Calculated properties

According to r²SCAN, rock salt ScAs [Fm-3m] has a G of 61 GPa and a tensile modulus of 150 GPa.